Computed values

Formula & Symmetry & Functional & N(E) within ~0.4 eV of EF [states/eV per atom] \\
\hline
InCa5 & P-1 & vdW-DF-cx & 0.876 \\